Computed values

NaGaSb$_{4}$ (Pnma) by r2SCAN+rVV10 → ΔE$_{f}$ -0.2 eV per atom
In$_{2}$BiP (I-42d) by DFT-r2SCAN → width of the photon-energy range with indefinite permittivity 0.00 eV, metric chroma (C*) 4, lightness L* 70, CIELAB a* 2, b* color value (+ yellow, − blue) 3, solar absorptivity of a planar surface 59 %
BiAsO$_{3}$ (P2$_{1}$/c) by r2SCAN+D4 → compression modulus 34 GPa
ScAlO3 (C2/m) by Slack's formula on r2SCAN's elastic constants → lattice thermal conductivity at 300 K from the Slack model 15.9 W/m-K
ordered Mg$_{0.125}$Zn$_{0.875}$Se (F-43m) by DFT-r2SCAN → energy of the next band above the CBM at the same k-point, relative to the CBM 1.14 eV, closest approach in energy of the top valence band to the next lower band around the VBM 0.00 eV, m$_{h}$* along the lightest direction 0.71 m0, effective hole mass m$_{h}$* along the direction of largest mass 0.71 m0, depth of the highest opposite-spin valence state below the valence band maximum 0.00 eV, splitting between the top two valence bands at the VBM 0.00 eV
LuMgCrO$_{4}$ (Imma) by DFT-HSE06 → calculated lowest direct bandgap 4.69 eV, calculated band gap with SOC 4.41 eV
Zr$_{4}$O$_{5}$N$_{2}$ (Cc) by DFT-r2SCAN → shear modulus of elasticity 103 GPa, modulus of elasticity 265 GPa
Ti$_{3}$Mo$_{4}$C$_{7}$ (R-3m) by linear response in r2SCAN → r2SCAN electron-phonon coupling strength 0.22
CuTaWSe$_{4}$ (Pmn2$_{1}$) by DFT-r2SCAN → ΔE$_{f}$ -0.6 eV per atom
LaLuSc$_{2}$Te$_{6}$ (Cmc2$_{1}$) by DFT-HSE06 → total magnetic moment per atom 0.0 μB/atom
Ru$_{3}$OsSi$_{4}$ (R3), (10-11) surface by DFT-r2SCAN → E$_{surf}$ 2.3 J m⁻²
BeAl2O4 (R-3) by DFT-r2SCAN → mass per unit volume 2.94 g/cc, energy relative to competing phases 47 meV atom⁻¹, cohesive energy 6.38 eV per atom [experimental value: BeAl2O4 (chrysoberyl, Pnma): density = 3.73 g/cm³ (alexandrite variety)]
KVO$_{3}$ (Pbcm), (120) surface by r2SCAN+rVV10 → E$_{surf}$ 0.4 J m⁻²
Fe2Al (P-3m1) by DFT-r2SCAN → mass per unit volume 6.24 g/cc, energy relative to competing phases -27 meV atom⁻¹, D(E$_{F}$) 0.37 per eV per atom
Sc$_{3}$Os$_{3}$Ge$_{2}$B (P-6) by DFT-r2SCAN → shear modulus of elasticity 116 GPa, modulus of elasticity 291 GPa
MgIr2Ga2 (P-3m1) by r2SCAN+rVV10 → compression modulus 158 GPa
LiAlW4Si7N16 (R3m) by DFT-r2SCAN → total magnetic moment per atom 0.0 μB/atom
MgTiRuS$_{4}$ (Imma) by DFT-r2SCAN → calculated band-gap energy 0.0 eV
Sm$_{3}$Ni$_{6}$Sb$_{5}$ (Pmmn) by r2SCAN+rVV10 → spin polarization of the current (negative for minority spin) 0.00 %, root-mean-square band velocity at E$_{F}$ 3.44 10⁵ m/s, minimum directional plasma frequency 2.16 eV, resistivity–mean free path product 22.5 10⁻¹⁶ Ω m², ρλ along the best axis 14.0 10⁻¹⁶ Ω m², ρ$_{0λ}$ along the worst transport axis 38.0 10⁻¹⁶ Ω m²
BeThO$_{3}$ (Pm-3m), (210) surface by DFT-r2SCAN → ionization potential (IP) 5.7 eV
Ac$_{4}$SbS$_{3}$ (R-3m) by DFT-r2SCAN → volume per atom 31 Å3/atom
Cd2SnSiAs4 (I-4) by DFT-HSE06 → calculated band-gap energy 0.8 eV
BeSiSb$_{2}$ (I-42d) by r2SCAN+rVV10 → κ$_{lat}$ along the a axis at 300 K from the phonon Boltzmann equation in r2SCAN 82.12 W/m-K, κ$_{lat}$,b (300 K, BTE, r2SCAN) 82.12 W/m-K, lattice thermal conductivity κ$_{L}$ in the c direction at 300 K from the phonon BTE with the r2SCAN functional 76.96 W/m-K, phonon mean-free-path at a normalised accumulated thermal conductivity of 0.5 at 300 K (Peierls–Boltzmann equation, r²SCAN) 310.9 nm, directionally averaged lattice thermal conductivity κ$_{l}$ at 300 K for a monoisotopic composition (Peierls–Boltzmann equation, r2SCAN) 89.71 W/m-K, r2SCAN BTE 4ph share of heat-carrying phonon scattering at T = 300 K 18.4 %
Bi$_{2}$OSe$_{2}$ (P4/nmm), (001) surface by r2SCAN+rVV10 → ionization potential (IP) 5.4 eV